Simulation summary

| Crystal | Symmetry | System | Method | Remark | Result | measured |
|---|---|---|---|---|---|---|
| PuSn | Fm-3m | - | PBEsol | not the ground state; doubtful | formation energy -0.01 eV per atom | - |
| LaHO2 | P2_1/m | - | r2SCANh | - | volume 13.4 Å³ per atom | - |
| germanium | P4_32_12 | +3% equibiaxial strain in (100), other strain components zero | LDA | - | onset of strong absorption (10 per μm) 0.954 eV; reflectance at 589 nm 64.79 %; refractive index at 589 nm 5.374; extinction coefficient at 589 nm 4.520; refractive index at 193 nm 0.757; extinction coefficient at 193 nm 2.435 | unstrained Ge (diamond, Fd-3m): refractive index = 4 (298 K) |
| CaCuSb | P6_3/mmc | - | r2SCAN+rVV10 | - | density of states within about 0.2 eV of the Fermi level 0.126 states/eV per atom | - |